Relaxed structures from a DFT study of interstitial Cu at the Ga core of the Lomer edge dislocation in GaAs (F-43m)

They can include metastable forms and reference structures, such as a clean host or a free molecule. Learned potentials proposed many of the starting structures, and made any amorphous part.

The defect in the dipole's cell (As280CuGa280, charge +1), relaxed in r2SCAN:
561
Lattice="19.9079 -20.1493 -2.0116 19.9108 20.1493 1.9971 0 0 16.0337" pbc="T T T"
Ga 15.767 -0.868 -0.053
Ga 19.913 -18.004 -0.007
As 21.989 -16.557 -0.007
As 18.047 -16.507 -0.009
Ga 24.42 -12.284 -0.007
Ga 20.43 -12.247 -0.009
Ga 16.538 -12.137 -0.01
Ga 12.626 -11.972 -0.009
As 26.505 -10.891 -0.006
As 22.446 -10.812 -0.009
As 10.612 -10.665 -0.01
As 14.632 -10.671 -0.011
As 18.524 -10.749 -0.01
Ga 8.631 -6.663 -0.006
Ga 12.595 -6.671 -0.013
Ga 16.502 -6.565 -0.013
Ga 20.384 -6.488 -0.014
Ga 24.388 -6.476 -0.009
Ga 28.473 -6.386 -0.008
Ga 32.58 -6.385 -0.009
As 10.617 -5.351 -0.011
As 6.733 -5.202 -0.001
As 14.505 -5.225 -0.02
As 18.372 -5.053 -0.022
As 22.331 -5.035 -0.011
As 26.365 -4.981 -0.009
As 34.688 -4.98 -0.011
As 30.526 -4.861 -0.009
Ga 9.393 -1.196 -0.009
Ga 11.837 -1.219 -0.008
Ga 5.523 -0.82 -0.004
Ga 19.734 -0.755 -0.014
Ga 1.516 -0.746 -0.001
Ga 23.751 -0.704 -0.011
Ga 37.308 -0.701 -0.014
Ga 27.83 -0.623 -0.011
Ga 33.224 -0.622 -0.012
As 19.528 -19.405 1.998
Ga 18.275 -15.093 1.996
Ga 22.231 -15.139 1.999
As 20.309 -13.666 1.997
As 24.315 -13.727 2.003
As 16.465 -13.512 1.996
Ga 18.528 -9.358 1.995
Ga 22.456 -9.37 1.996
Ga 26.501 -9.4 1.999
Ga 10.613 -9.325 1.995
Ga 14.624 -9.329 1.994
As 8.606 -8.006 1.996
As 12.622 -8.01 1.992
As 16.576 -7.929 1.993
As 20.474 -7.904 1.994
As 24.467 -7.935 1.996
As 28.512 -7.884 1.997
Ga 10.619 -4.025 1.996
Ga 14.403 -3.879 1.989
Ga 6.847 -3.837 2.003
Ga 18.206 -3.657 1.986
Ga 22.155 -3.607 1.994
Ga 26.235 -3.526 1.995
Ga 34.822 -3.524 1.993
Ga 30.529 -3.366 1.995
As 8.811 -2.489 1.986
As 12.456 -2.516 1.977
As 16.154 -2.258 1.958
As 5.104 -2.21 2.003
As 20.075 -2.158 1.993
As 24.077 -2.123 1.994
As 36.98 -2.12 1.991
As 28.232 -2.026 1.994
As 32.822 -2.026 1.992
Ga 13.54 1.751 1.955
Ga 8.01 1.95 2.014
Ga 3.977 2.099 2.005
Ga 17.281 2.088 1.986
Ga 21.234 2.142 1.993
Ga 25.147 2.206 1.994
Ga 35.905 2.207 1.989
Ga 28.794 2.685 1.991
Ga 32.254 2.684 1.99
As 6.115 3.495 2.007
As 15.144 3.529 1.995
As 19.158 3.597 1.995
As 23.093 3.644 1.994
As 26.776 3.94 1.991
As 34.272 3.939 1.989
As 30.524 4.283 1.99
Ga 8.591 7.711 2.011
Ga 12.626 7.703 2.011
Ga 16.711 7.871 1.999
Ga 20.707 7.907 1.995
Ga 24.599 8.016 1.992
Ga 28.51 8.178 1.99
As 10.612 9.229 2.007
As 14.623 9.253 2.003
As 18.69 9.338 1.999
As 22.613 9.405 1.994
As 26.504 9.481 1.991
Ga 24.648 13.601 1.995
Ga 16.758 13.676 2
Ga 20.768 13.675 1.997
As 18.815 15.119 1.998
As 22.78 15.114 1.996
As 10.342 3.054 2.097
Cu 11.408 1.137 3.033
Ga 9.379 -1.137 3.942
Ga 19.93 -18.004 4.002
As 22.021 -16.561 4.003
As 18.059 -16.508 4.001
Ga 24.417 -12.279 4.008
Ga 20.429 -12.246 4.002
Ga 16.538 -12.137 4
Ga 12.626 -11.973 4
As 26.499 -10.882 4.01
As 22.444 -10.81 4.003
As 10.612 -10.666 4
As 14.632 -10.672 3.999
As 18.523 -10.748 4.001
Ga 8.631 -6.666 3.999
Ga 12.597 -6.673 3.997
Ga 16.503 -6.565 3.999
Ga 20.383 -6.487 4
Ga 24.388 -6.476 4.001
Ga 28.473 -6.386 4.002
Ga 32.58 -6.385 4
As 10.617 -5.354 3.997
As 6.732 -5.206 4
As 14.506 -5.223 3.997
As 18.371 -5.05 3.999
As 22.33 -5.035 4
As 26.365 -4.981 4
As 34.687 -4.98 3.998
As 30.526 -4.861 3.999
Ga 11.889 -1.236 3.964
Ga 15.833 -0.931 3.991
Ga 5.497 -0.828 4.016
Ga 19.735 -0.757 4
Ga 1.509 -0.746 4.01
Ga 23.751 -0.705 3.999
Ga 37.305 -0.701 3.996
Ga 27.829 -0.623 3.999
Ga 33.223 -0.622 3.997
As 7.659 0.549 4.01
As 3.633 0.696 4.012
As 17.6 0.695 4.002
As 21.614 0.744 4
As 25.636 0.818 4
As 35.415 0.818 3.994
As 29.281 1.347 3.996
As 31.766 1.346 3.995
Ga 10.529 4.634 4.048
Ga 6.357 4.918 4.018
Ga 14.83 4.928 4.03
Ga 18.895 5.013 4.003
Ga 22.858 5.058 3.999
Ga 26.68 5.311 3.996
Ga 34.364 5.31 3.994
Ga 30.522 5.582 3.995
As 8.536 6.227 4.029
As 12.621 6.182 4.005
As 16.8 6.418 4.005
As 20.82 6.484 4.001
As 24.668 6.639 3.997
As 28.515 6.844 3.995
As 32.53 6.844 3.993
Ga 10.615 10.738 4.01
Ga 14.637 10.748 4.007
Ga 18.686 10.784 4.003
Ga 22.614 10.799 3.998
Ga 26.515 10.825 3.996
As 16.672 12.214 4.004
As 24.566 12.229 3.997
As 12.627 12.265 4.007
As 20.668 12.253 4.001
Ga 22.969 16.524 4
Ga 18.999 16.55 4.002
As 21.078 17.999 4.001
As 13.632 0.517 4.074
As 19.538 -19.404 6.007
Ga 18.281 -15.093 6.005
Ga 22.244 -15.139 6.007
As 20.318 -13.669 6.005
As 24.334 -13.736 6.008
As 16.469 -13.514 6.005
Ga 18.527 -9.357 6.005
Ga 22.455 -9.369 6.008
Ga 26.499 -9.396 6.013
Ga 10.612 -9.325 6.003
Ga 14.622 -9.328 6.003
As 8.606 -8.005 6.005
As 12.621 -8.009 6.002
As 16.575 -7.929 6.004
As 20.473 -7.903 6.006
As 24.465 -7.933 6.008
As 28.513 -7.883 6.007
Ga 10.604 -4.009 5.988
Ga 6.86 -3.822 5.985
Ga 14.376 -3.843 5.982
Ga 18.195 -3.65 6.009
Ga 22.15 -3.605 6.005
Ga 26.233 -3.526 6.005
Ga 34.822 -3.525 6.002
Ga 30.528 -3.367 6.004
As 8.815 -2.451 5.962
As 12.421 -2.474 5.999
As 5.102 -2.212 6.019
As 16.143 -2.242 6.031
As 20.068 -2.156 6.007
As 24.073 -2.122 6.005
As 36.979 -2.12 6
As 28.23 -2.026 6.003
As 32.822 -2.026 6.001
Ga 8.13 1.907 6.023
Ga 13.058 1.96 6.048
Ga 4.022 2.097 6.016
Ga 17.2 2.097 6.011
Ga 21.206 2.145 6.004
Ga 25.136 2.207 6.003
Ga 35.912 2.207 5.998
Ga 28.791 2.685 6
Ga 32.255 2.684 5.999
As 10.596 3.094 6.029
As 6.208 3.474 6.019
As 15.014 3.479 6.018
As 19.11 3.587 6.004
As 23.076 3.642 6.003
As 26.77 3.938 6
As 34.275 3.937 5.998
As 30.523 4.282 5.999
Ga 8.582 7.727 6.03
Ga 12.623 7.704 6.009
Ga 16.713 7.872 6.01
Ga 20.707 7.908 6.005
Ga 24.598 8.016 6.001
Ga 28.509 8.177 5.999
As 10.611 9.233 6.015
As 14.622 9.254 6.009
As 18.69 9.34 6.007
As 22.613 9.405 6.002
As 26.504 9.48 6
Ga 24.645 13.6 6
Ga 16.758 13.676 6.009
Ga 20.768 13.675 6.005
As 18.815 15.119 6.007
As 22.779 15.115 6.005
Ga 19.937 -18.003 8.01
As 22.03 -16.563 8.011
As 18.063 -16.509 8.009
Ga 24.426 -12.286 8.013
Ga 20.433 -12.247 8.01
Ga 16.538 -12.137 8.008
Ga 12.626 -11.973 8.008
As 26.51 -10.893 8.014
As 18.526 -10.75 8.008
As 22.45 -10.815 8.009
As 10.612 -10.665 8.008
As 14.632 -10.672 8.007
Ga 8.632 -6.656 8.004
Ga 12.591 -6.66 8
Ga 16.488 -6.551 7.999
Ga 20.378 -6.483 8.01
Ga 24.386 -6.475 8.012
Ga 28.473 -6.387 8.011
Ga 32.58 -6.387 8.01
As 10.613 -5.336 7.997
As 6.738 -5.191 7.993
As 14.491 -5.203 7.993
As 18.364 -5.048 8.013
As 22.327 -5.033 8.01
As 26.364 -4.982 8.01
As 34.687 -4.981 8.007
As 30.526 -4.861 8.009
Ga 9.386 -1.215 8.005
Ga 11.818 -1.201 8.019
Ga 5.528 -0.82 8.022
Ga 15.693 -0.811 8.012
Ga 1.521 -0.745 8.018
Ga 19.71 -0.747 8.008
Ga 23.74 -0.702 8.008
Ga 37.31 -0.7 8.004
Ga 27.826 -0.622 8.007
Ga 33.225 -0.621 8.005
As 7.724 0.534 8.027
As 13.489 0.54 8.017
As 3.656 0.696 8.021
As 17.571 0.697 8.011
As 21.598 0.745 8.008
As 25.629 0.818 8.008
As 35.419 0.819 8.003
As 29.28 1.347 8.004
As 31.766 1.346 8.003
Ga 10.612 4.63 8.04
Ga 6.388 4.914 8.024
Ga 14.837 4.924 8.024
Ga 18.892 5.013 8.01
Ga 22.856 5.058 8.008
Ga 26.68 5.311 8.005
Ga 34.366 5.309 8.002
Ga 30.523 5.581 8.003
As 8.574 6.207 8.025
As 12.649 6.207 8.021
As 16.802 6.417 8.013
As 20.819 6.482 8.008
As 24.667 6.638 8.005
As 28.515 6.843 8.003
As 32.531 6.843 8.002
Ga 10.617 10.739 8.02
Ga 14.637 10.748 8.014
Ga 18.687 10.785 8.012
Ga 22.614 10.8 8.006
Ga 26.516 10.826 8.003
As 16.672 12.214 8.012
As 24.567 12.23 8.003
As 12.628 12.266 8.016
As 20.669 12.253 8.009
Ga 18.999 16.55 8.012
Ga 22.967 16.522 8.012
As 21.078 17.999 8.011
As 19.54 -19.404 10.014
Ga 18.282 -15.093 10.013
Ga 22.246 -15.14 10.014
As 20.319 -13.67 10.013
As 24.338 -13.738 10.016
As 16.469 -13.514 10.012
Ga 18.522 -9.353 10.008
Ga 22.456 -9.37 10.012
Ga 26.504 -9.405 10.019
Ga 10.611 -9.319 10.009
Ga 14.619 -9.323 10.008
As 8.607 -7.997 10.009
As 12.618 -8.001 10.005
As 16.569 -7.922 10.004
As 20.473 -7.906 10.011
As 24.469 -7.938 10.015
As 28.514 -7.886 10.017
Ga 10.613 -4.013 10.009
Ga 6.841 -3.851 10.012
Ga 14.384 -3.854 10.005
Ga 18.172 -3.626 10.008
Ga 22.143 -3.601 10.012
Ga 26.231 -3.525 10.012
Ga 34.823 -3.524 10.011
Ga 30.528 -3.366 10.012
As 8.788 -2.498 10.006
As 12.44 -2.498 10.006
As 5.108 -2.213 10.023
As 16.117 -2.214 10.005
As 20.06 -2.151 10.012
As 24.068 -2.121 10.012
As 36.981 -2.12 10.008
As 28.229 -2.025 10.011
As 32.823 -2.026 10.01
Ga 8.164 1.915 10.029
Ga 13.05 1.925 10.021
Ga 4.036 2.099 10.024
Ga 17.191 2.105 10.014
Ga 21.202 2.147 10.012
Ga 25.134 2.207 10.011
Ga 35.915 2.207 10.007
Ga 28.791 2.685 10.009
Ga 32.256 2.684 10.007
As 10.611 3.099 10.036
As 6.225 3.47 10.025
As 15 3.47 10.018
As 19.107 3.588 10.013
As 23.074 3.641 10.011
As 26.77 3.938 10.009
As 34.277 3.936 10.007
As 30.523 4.281 10.007
Ga 8.599 7.71 10.031
Ga 12.632 7.715 10.026
Ga 16.715 7.87 10.017
Ga 20.708 7.907 10.012
Ga 24.599 8.016 10.009
Ga 28.51 8.177 10.007
As 10.615 9.233 10.025
As 14.629 9.258 10.02
As 18.691 9.34 10.015
As 22.614 9.406 10.01
As 26.505 9.481 10.008
Ga 24.653 13.608 10
Ga 16.757 13.674 10.018
Ga 20.769 13.675 10.014
As 18.815 15.118 10.016
As 22.78 15.114 10.015
Ga 19.933 -18.004 12.018
As 22.026 -16.563 12.018
As 18.061 -16.509 12.017
Ga 24.422 -12.282 12.017
Ga 20.43 -12.245 12.014
Ga 16.537 -12.135 12.014
Ga 12.625 -11.971 12.015
As 26.512 -10.898 12.024
As 22.447 -10.813 12.015
As 10.612 -10.662 12.014
As 14.631 -10.669 12.012
As 18.523 -10.747 12.012
Ga 8.632 -6.66 12.017
Ga 12.593 -6.664 12.012
Ga 16.496 -6.559 12.012
Ga 20.379 -6.483 12.011
Ga 24.387 -6.476 12.016
Ga 28.473 -6.386 12.018
Ga 32.58 -6.386 12.018
As 10.614 -5.344 12.015
As 6.729 -5.207 12.021
As 14.501 -5.216 12.009
As 18.366 -5.048 12.004
As 22.328 -5.034 12.015
As 26.364 -4.982 12.016
As 34.688 -4.981 12.015
As 30.526 -4.861 12.017
Ga 9.394 -1.224 12.013
Ga 11.829 -1.225 12.014
Ga 5.534 -0.822 12.026
Ga 15.695 -0.82 12.005
Ga 1.523 -0.744 12.025
Ga 19.71 -0.746 12.015
Ga 23.741 -0.701 12.015
Ga 37.311 -0.7 12.012
Ga 27.826 -0.622 12.015
Ga 33.226 -0.621 12.013
As 7.732 0.528 12.025
As 13.493 0.528 12.01
As 3.66 0.695 12.026
As 17.57 0.694 12.012
As 21.599 0.745 12.014
As 25.63 0.818 12.015
As 35.42 0.819 12.011
As 29.281 1.347 12.013
As 31.767 1.346 12.012
Ga 10.618 4.626 12.041
Ga 6.391 4.909 12.029
Ga 14.84 4.918 12.017
Ga 18.894 5.015 12.016
Ga 22.857 5.059 12.015
Ga 26.681 5.311 12.013
Ga 34.367 5.31 12.01
Ga 30.524 5.582 12.011
As 8.579 6.2 12.036
As 12.652 6.203 12.03
As 16.803 6.415 12.02
As 20.821 6.484 12.016
As 24.668 6.639 12.013
As 28.516 6.844 12.011
As 32.532 6.843 12.01
Ga 10.617 10.735 12.031
Ga 14.637 10.746 12.027
Ga 18.689 10.786 12.019
Ga 22.619 10.804 12.011
Ga 26.517 10.831 12.01
As 16.672 12.213 12.023
As 24.571 12.237 12.007
As 12.628 12.264 12.027
As 20.67 12.253 12.018
Ga 22.969 16.526 12.019
Ga 19 16.55 12.02
As 21.08 18 12.019
As 19.533 -19.406 14.022
Ga 18.277 -15.092 14.02
Ga 22.235 -15.139 14.021
As 20.312 -13.666 14.019
As 24.324 -13.731 14.019
As 16.466 -13.511 14.019
Ga 18.527 -9.358 14.018
Ga 22.456 -9.37 14.019
Ga 26.501 -9.401 14.023
Ga 10.611 -9.323 14.02
Ga 14.622 -9.327 14.017
As 8.606 -8.002 14.022
As 12.62 -8.008 14.015
As 16.575 -7.929 14.015
As 20.474 -7.905 14.015
As 24.467 -7.936 14.021
As 28.513 -7.885 14.023
Ga 10.614 -4.014 14.022
Ga 14.388 -3.858 14.014
Ga 6.846 -3.844 14.027
Ga 18.192 -3.645 14.006
Ga 22.151 -3.604 14.018
Ga 26.234 -3.526 14.019
Ga 34.823 -3.524 14.018
Ga 30.528 -3.366 14.02
As 8.795 -2.489 14.025
As 12.443 -2.499 14.02
As 5.106 -2.212 14.028
As 16.144 -2.243 13.984
As 20.07 -2.157 14.015
As 24.074 -2.122 14.018
As 36.98 -2.12 14.016
As 28.231 -2.026 14.019
As 32.822 -2.026 14.017
Ga 8.144 1.897 14.036
Ga 13.079 1.923 14.001
Ga 4.029 2.096 14.031
Ga 17.208 2.096 14.014
Ga 21.209 2.145 14.018
Ga 25.138 2.207 14.019
Ga 35.913 2.207 14.015
Ga 28.792 2.685 14.017
Ga 32.256 2.684 14.015
As 10.617 3.066 14.034
As 6.218 3.467 14.031
As 15.018 3.468 14.017
As 19.115 3.588 14.019
As 23.078 3.642 14.019
As 26.772 3.939 14.017
As 34.276 3.937 14.015
As 30.524 4.282 14.016
Ga 8.599 7.698 14.044
Ga 12.625 7.696 14.041
Ga 16.717 7.873 14.021
Ga 20.711 7.911 14.018
Ga 24.601 8.018 14.016
Ga 28.51 8.18 14.014
As 10.614 9.225 14.038
As 14.624 9.25 14.034
As 18.693 9.342 14.022
As 22.617 9.41 14.017
As 26.506 9.484 14.014
Ga 24.646 13.598 14.018
Ga 16.758 13.675 14.026
Ga 20.768 13.675 14.022
As 18.815 15.119 14.024
As 22.78 15.114 14.022
As 13.584 0.461 15.95
As 7.704 0.534 16.046
As 3.646 0.693 16.033
As 17.604 0.686 16.013
As 21.615 0.742 16.021
As 25.637 0.818 16.023
As 35.417 0.818 16.018
As 29.282 1.347 16.021
As 31.767 1.346 16.02
Ga 10.595 4.564 16.042
Ga 6.368 4.912 16.032
Ga 14.848 4.928 16
Ga 18.901 5.014 16.02
Ga 22.861 5.059 16.022
Ga 26.682 5.312 16.02
Ga 34.365 5.311 16.018
Ga 30.523 5.583 16.019
As 16.81 6.422 16.024
As 20.825 6.486 16.022
As 24.67 6.641 16.02
As 28.516 6.846 16.019
As 32.531 6.845 16.017
Ga 10.616 10.737 16.037
Ga 14.638 10.747 16.033
Ga 18.687 10.785 16.028
Ga 22.615 10.8 16.024
Ga 26.516 10.827 16.021
As 16.672 12.214 16.031
As 24.567 12.231 16.024
As 12.627 12.264 16.034
As 20.669 12.252 16.026
Ga 22.969 16.525 16.025
Ga 19 16.55 16.027
As 21.079 17.999 16.026
As 8.573 6.181 16.054
As 12.638 6.172 16.054
